Calculations on MgGeO3 (P21/m) with HSE06+D3 yield a lattice parameter along the a axis of 5.521 Å, a length of lattice vector b of 2.974 Å, a lattice constant c of 7.460 Å, a density ρ of 3.967 g/cm³, a mean NN distance of 1.785 Å and an angle between the a and c axes of the conventional cell of 97.85 deg. In experiments on MgGeO3 (ilmenite, R-3), the density is 4.97 g/cm³.